DFT results

elementary step MoO2(acac)2(ads) → MoO(acac)2(ads) + O(ads) on Al-precovered Mo(321) (5.4 Al per nm²), 1.67 nm² cell, acac: acetylacetonate by harmonic transition-state theory on RPBE//rev-vdW-DF2 (remark: may be too fast, as any rise to the separated fragments isn't counted) -> log10 of the rate constant of the forward reaction in s⁻¹ at 200 °C 6.2, log10 of the rate constant of the forward reaction in s⁻¹ at 300 °C 7.7, log10 of the rate constant of the forward reaction in s⁻¹ at 400 °C 8.7, log10 of the reactive sticking probability at 300 °C 0.0
dissociation of adsorbed N2H4 into 2 NH2* on Ir(111) precovered with 1.2 EtCp nm⁻², periodic surface cell of 1.61 square nanometres by harmonic transition-state theory on optB88-vdW//rev-vdW-DF2 (remark: the same calculation in rev-vdW-DF2 missed its lab check on clean surfaces' barriers) -> log10 of the rate constant of the forward reaction in s⁻¹ at 200 °C 9.0, log10 of the rate constant of the forward reaction in s⁻¹ at 300 °C 9.5, log10 of the rate constant of the forward reaction in s⁻¹ at 400 °C 9.9, log10 of the reverse reaction rate per site in s⁻¹ at unit coverages and 300 °C 1.2